Simulation summary

Calculations on the Zr-Ti-Ir compound Zr3Ti3Ir2 (space group No. 155) with rSCAN (remark: doubtful: it includes the strain energy of another functional's geometry) yield an enthalpy of formation of -0.51 eV per atom.
With DFT-PBEsol, we obtain for Ti4CO5 (space group No. 12) an enthalpy of formation of -2.62 eV per atom.
With mBEEF, we obtain for the Y-Ru-Ga compound Y4Ru4Ga (space group No. 12) (remark: doubtful: it includes the strain energy of another functional's geometry) an enthalpy of formation of -0.44 eV per atom.
With DFT-HSE06, we obtain for AlSiTe (space group No. 166) (remark: doubtful: it includes the strain energy of another functional's geometry) an enthalpy of formation of -0.33 eV per atom.
With PET-OMAD-S+D3(BJ) (machine-learned potential), we obtain for an isolated sheet of In3GaSe4 (indium gallium selenide) (space group No. 8) (1-layer) an enthalpy of formation of -0.34 eV per atom.
Calculations on MgIn7La4Pt2Li2 (space group No. 1) with DFT-r2SCAN yield an enthalpy of formation of -0.65 eV per atom.
Calculations on K2Mg2Si2O7 (space group No. 162) with r²SCAN+rVV10 yield an enthalpy of formation of -2.88 eV per atom.
Calculations on Ba2Mg6SiGe2 (space group No. 38) with DFT-HSE06 (remark: doubtful: it includes the strain energy of another functional's geometry) yield an enthalpy of formation of -0.34 eV per atom.
Calculations on Ni9Si2Sb (space group P4/mmm) with DFT-PBEsol yield an enthalpy of formation of -0.41 eV per atom.
Calculations on an isolated sheet of Pt4S3Se5 (space group No. 8) (1-layer) with SevenNet-0 (machine-learned potential) (remark: doubtful: it includes the strain energy of another functional's geometry) yield an enthalpy of formation of -0.34 eV per atom.
With DFT-HSE06, we obtain for HfTi2Al2 (space group P4/mbm) (remark: doubtful: it includes the strain energy of another functional's geometry) an enthalpy of formation of -0.34 eV per atom.
With PET-OMat-S+D3(BJ) (machine-learned potential), we obtain for MoWS2Se2 (space group P2/m) an enthalpy of formation of -0.80 eV per atom.
With DFT-PBEsol, we obtain for V2PdAu5 (space group I4/mmm) an enthalpy of formation of 0.05 eV per atom.
Calculations on SbAs3Se8 (space group Cm) with DFT-r2SCAN (remark: doubtful: it includes the strain energy of another functional's geometry) yield an enthalpy of formation of -0.10 eV per atom.
Calculations on the Ru-Ni-Cu compound RuNi2Cu2 (space group No. 166) with optB86b-vdW (remark: doubtful: it includes the strain energy of another functional's geometry) yield an enthalpy of formation of 0.08 eV per atom.
With vdW-DF-cx, we obtain for NiIn3 (space group P42/mnm) (remark: doubtful: it includes the strain energy of another functional's geometry) an enthalpy of formation of -0.01 eV per atom.
Calculations on the Ba-Mg-Cd compound Ba4Mg3Cd (space group No. 229) with PET-OMat-S (machine-learned potential) yield an enthalpy of formation of -0.11 eV per atom.
Calculations on Al8SiCN4S2 (space group No. 38) with PET-OMat-S (machine-learned potential) yield an enthalpy of formation of -0.72 eV per atom.
With DFT-r2SCAN, we obtain for YScNi2Zn (space group Imm2) an enthalpy of formation of -0.46 eV per atom.
Calculations on BaSr2Mg2As4 (space group C2/m) with DFT-r2SCAN yield an enthalpy of formation of -1.17 eV per atom.
With r²SCAN+rVV10+SOC, we obtain for Ba3Sr3SnPb2Ge3 (space group No. 5) (remark: doubtful: it includes the strain energy of another functional's geometry) an enthalpy of formation of -0.74 eV per atom.
With MACE-MPA-0 (machine-learned potential), we obtain for Pd4Se5S3 (space group No. 146) an enthalpy of formation of -0.23 eV per atom.
Calculations on the Ta-Nb-W-Mo compound TaNbW2Mo4 (space group No. 10) with DFT-PBEsol yield an enthalpy of formation of -0.08 eV per atom.
Calculations on Ag2NiGaF8 (space group Cmmm) with DFT-PBEsol yield an enthalpy of formation of -1.70 eV per atom.
With PET-OMat-S (machine-learned potential), we obtain for WHfTiS6 (tungsten hafnium titanium sulfide) (space group No. 149) an enthalpy of formation of -0.94 eV per atom.
With rVV10, we obtain for CaHfBr6 (calcium hafnium bromide) (space group No. 51) an enthalpy of formation of -1.79 eV per atom.
Calculations on the Ta-Mo compound Ta3Mo5 (space group No. 107) with DFT-HSE06 (remark: doubtful: it includes the strain energy of another functional's geometry) yield an enthalpy of formation of -0.14 eV per atom.
With DFT-HSE06, we obtain for the La-Y-Cd compound LaYCd6 (space group No. 123) an enthalpy of formation of -0.34 eV per atom.
Calculations on CdHg4Se5 (space group I-4) with DFT-PBEsol yield an enthalpy of formation of -0.27 eV per atom.
With DFT-r2SCAN, we obtain for LaRhSiN (space group No. 129) an enthalpy of formation of -1.41 eV per atom.
With DFT-r2SCAN, we obtain for Sn4Si4CGe7 (space group No. 8) an enthalpy of formation of 0.20 eV per atom.
Calculations on the Rh-Cu compound RhCu (space group No. 141) with rVV10 (remark: doubtful: it includes the strain energy of another functional's geometry) yield an enthalpy of formation of 0.09 eV per atom.